Computed values

With r2SCAN meta-GGA, we obtain for tetragonal SrRhBN (P4/nmm, tetragonal) a shear modulus of 60.9 GPa, a Young's modulus of 158 GPa, a Poisson ratio of 0.30, a density of 6.28 g/cm³, a hydrostatic bulk modulus of 129 GPa and a universal anisotropy index of 0.99. With r2SCAN+rVV10 shifted to the HSE06 gap, we obtain for tetragonal Li2TlAlTe4 (I-4, tetragonal) a calculated onset above band gap of 0.32 eV, an onset of direct absorption at 10 per μm of 2.19 eV, a direct absorption at 589 nm of 4.7 per μm and an efficiency of an ideal solar cell 0.5 μm thick by direct absorption of 18.5 %.